Computed values

At the DFT (PBEsol) level, monoclinic ordered Sn0.5Si0.5O2 (space group P2_1/c, no. 14) (+2.4% biaxial strain in (001), no Poisson relaxation) shows a calculated band gap of 1.60 eV.
According to HSE06 hybrid DFT, orthorhombic aluminum tantalate (AlTaO4) (space group Cmmm, no. 65) has a calculated band gap of 3.40 eV.